Crystal	Symmetry	System	Theory	Remark	Result	experiment
CoNiGeSi	Pm	-2.4% uniaxial strain along [100], other dimensions held	PBE	-	density of states within about 0.2 eV of the Fermi level 0.339 states/eV per atom; energy relative to the unstrained cell 6.558 meV/atom; uniaxial stress, positive in tension -6.808 GPa	-
TiPt3Si4	Pm, monoclinic	pressurized to 1.5 GPa	PBE	-	density of states within about 0.2 eV of the Fermi level 0.569 states/eV per atom	-
ZnPb3	P63/mmc, hexagonal	-	r2SCAN	-	density of states within about 0.2 eV of the Fermi level 0.475 states/eV per atom	-
FeRu	P4/nmm, tetragonal	biaxially strained by +3% in the (001) plane, cell otherwise fixed	PBEsol	-	density of states within about 0.2 eV of the Fermi level 1.104 states/eV per atom; spin polarisation near the Fermi level 0.38 %; largest spin moment on one atom 2.389 μB; mean in-plane stress, positive in tension 14.33 GPa	-
HfMoNi	Imma, orthorhombic	-	PBE	-	density of states within about 0.2 eV of the Fermi level 1.098 states/eV per atom	-
elemental selenium (Se)	C2/m, monoclinic	pressurized to 6 GPa	PBE	doubtful	density of states within about 0.2 eV of the Fermi level 0.157 states/eV per atom	-
MnFeCo3Pd3	Pmmm, orthorhombic	+4.5% shear, axes [100] and [001]	LDA	-	density of states within about 0.2 eV of the Fermi level 1.274 states/eV per atom; spin polarisation near the Fermi level -3.02 %; largest spin moment on one atom 2.847 μB; energy relative to the unstrained cell 10.68 meV/atom; shear stress 6.348 GPa	-
titanium (Ti)	Fm-3m, cubic	-	PBE	-	density of states within about 0.2 eV of the Fermi level 1.720 states/eV per atom; mean Fermi velocity 3.376 10⁵ m/s; shear modulus (Hill average) 36.90 GPa; Young's modulus (Hill average) 99.50 GPa; elastic constant C11 133.9 GPa; elastic constant C12 96.87 GPa	Ti (P63/mmc): shear modulus = 43.8 GPa (293 K); Ti (α, hcp, P63/mmc): Young's modulus = 116 GPa (annealed)